RuCuZn2 (R-3m), (11-20) surface, 13.4 Å film | DFT (PBEsol) | density of states within about 0.2 eV of the Fermi level 0.587 states/eV per atom
rhombohedral potassium ruthenium oxide (KRuO$_3$) (No. 166), (10$\bar{1}$1) face, 17.9 Å thick | DFT (PBEsol) | density of states within about 0.2 eV of the Fermi level 0.487 states/eV per atom
tetragonal intermetallic MgTiZn (No. 129), (100) face, 7.9 Å thick | DFT-LDA | density of states within about 0.2 eV of the Fermi level 0.900 states/eV per atom
tetragonal intermetallic Ta$_8$Cr (No. 139), (110) face, 20.6 Å thick | HISS | density of states within about 0.2 eV of the Fermi level 0.902 states/eV per atom